Calculated properties

At the PBEsol level, Al5Sb3As2 (Cm) (+1.5% biaxial strain in the (001) plane) shows a ΔE vs. the undeformed cell of 3.783 meV per atom and an average of the two in-plane principal stresses (tension taken as positive) of 1.505 GPa.
According to HSE06, Hg3SbS4 (P-43m) has a calculated band gap of 0.00 eV.
According to QSGW, BAs (R-3m) has a calculated band gap of 1.13 eV. In the lab, BAs (zincblende, F-43m) shows a band gap of 1.82 eV.
According to r2SCAN, TiTaMnNi (F-43m) (+0.5% biaxial strain parallel to (001)) has an average DOS within approximately ±0.2 eV of the Fermi level of 1.102 states/eV per atom, a Fermi-surface average of v_F of 2.813 10⁵ m/s, a ΔE vs. the undeformed cell of 0.576 meV per atom and an average of the two in-plane principal stresses (tension taken as positive) of 1.318 GPa.